First-principles data

Task: estimate the dielectric-dependent r2SCAN hybrid on r2SCAN geometries result for the 90° Shockley partial in SiC (F-43m) (Burgers vector 1/6⟨112⟩, line along ⟨110⟩, glide plane (111), core structure: glide set, with the single-period reconstruction, dipole array with cores 15 Å apart) (remark: the same calculation in r2SCAN missed its lab check).
Answer: core energy relative to the lowest-energy core structure in r2SCAN, average of the C and Si cores 0.084 eV/Å

Q: What does HSE06 on r2SCAN geometries give for the interstitial-type Frank partial dislocation in cubic boron monophosphide (#216) (Burgers vector 1/3⟨111⟩, line along ⟨110⟩, fault plane (111), core structure: 5/7 ring, with every atom fourfold, dipole array with cores 16 Å apart) (remark: the same calculation in r2SCAN missed its lab check; the cell has little or no gap, so it may not be converged; an electronic state is unsure)?
A: The core energy relative to the lowest-energy core structure in r2SCAN, average of the B and P cores is 0.034 eV/Å.

Task: estimate the dielectric-dependent r2SCAN hybrid on r2SCAN geometries result for the perfect 0° (screw) dislocation in cubic carbon (#227) (Burgers vector 1/2⟨110⟩, line along ⟨110⟩, core structure: glide set, reconstructed with a double period, dipole array with cores 12 Å apart) (remark: the same calculation in r2SCAN missed its lab check; the lowest structure's cores lie off even spacing, which raises its energy a little).
Answer: dislocation core energy difference from the r2SCAN lowest-energy core reconstruction 0.179 eV/Å

Q: What does r²SCAN give for the undissociated 60° dislocation in cubic zinc monosulfide (#216) (Burgers vector 1/2⟨110⟩, line along ⟨110⟩, glide plane (111), core structure: glide set, with a 5/7 ring and a single period, dipole array with cores 19 Å apart) (remark: this method missed its lab check; depends a little on where the elastic correction puts the line; the structures' cores lie at unlike spacings)?
A: The core energy relative to the lowest-energy core structure in r2SCAN, average of the S and Zn cores is 0.105 eV/Å.

Q: What does HSE06 on r2SCAN geometries give for the undissociated 60° dislocation in cubic germanium (#227) (Burgers vector 1/2⟨110⟩, line along ⟨110⟩, glide plane (111), core structure: glide set, with a 5/7 ring and a single period, dipole array with cores 20 Å apart) (remark: the same calculation in r2SCAN missed its lab check; the cell has little or no gap, so it may not be converged; depends a little on where the elastic correction puts the line; the structures' cores lie at unlike spacings)?
A: The dislocation core energy difference from the r2SCAN lowest-energy core reconstruction is 0.107 eV/Å.

Q: What does r²SCAN give for the threading screw (c-type) dislocation in AlN (P63mc) (Burgers vector [0001], line along [0001], core structure: double 6 ring, with bonds between like atoms, dipole array with cores 19 Å apart) (remark: this method missed its lab check)?
A: The dislocation core energy difference from the r2SCAN lowest-energy core reconstruction is 0.289 eV/Å.

Q: What does HSE06 on r2SCAN geometries give for the negative Frank partial dislocation in cubic boron monoarsenide (#216) (Burgers vector 1/3⟨111⟩, line along ⟨110⟩, fault plane (111), core structure: 5/7 ring, with every atom fourfold, dipole array with cores 14 Å apart) (remark: the same calculation in r2SCAN missed its lab check; the cell has little or no gap, so it may not be converged; an electronic state is unsure; the structures' cores lie at unlike spacings)?
A: The core energy relative to the lowest-energy core structure in r2SCAN, average of the As and B cores is 0.398 eV/Å.

Task: estimate the HSE06 on r2SCAN geometries result for the perfect screw dislocation in AlP (F-43m) (Burgers vector 1/2⟨110⟩, line along ⟨110⟩, core structure: glide set, reconstructed with a double period, dipole array with cores 19 Å apart) (remark: the same calculation in r2SCAN missed its lab check).
Answer: dislocation core energy difference from the r2SCAN lowest-energy core reconstruction 0.036 eV/Å